compound	symmetry	method	formation energy from the elements [eV per atom]
Mo2Ru	I4/mmm, No. 139	PBEsol	0.2
ZrTiVN3	P312, No. 149	PBEsol	-1.4